[HSE06] Ti₂Pt, (100)-oriented slab, about 8 Å thick, with Cu for the outermost Pt: computed E_g = 0.0 eV
[BEEF-vdW] Rb₂NiAs₂ in Cmcm, orthorhombic: computed E_g = 0.3 eV
[r²SCAN] HfFeRhAl, (110)-oriented slab, about 9 Å thick (remark: doubtful): work function = 4.3 eV
[LDA+U] SrCrF₄ in I4/mcm, tetragonal, O-for-F substitution (O_F), 1 in 16: M_tot per cell = 15 μB, maximum local spin moment = 3.771 μB